Task: estimate the GW (G₀W₀@HSE06) result for MgSe (space group P4₂/mnm, tetragonal) ((100) in-plane biaxial strain of +1.6%, no out-of-plane cell relaxation).
Answer: calculated E_gap 4.41 eV
Experiment gives unstrained MgSe (zincblende, F-43m) a band gap of 4.0 eV.

Q: What does r²SCAN+D3(BJ) give for CdHg₄Zn₃Se₈ (space group R3m, rhombohedral) (remark: doubtful: the gap is so narrow that the bands may be crossed or inverted)?
A: The calculated E_gap is 0.08 eV.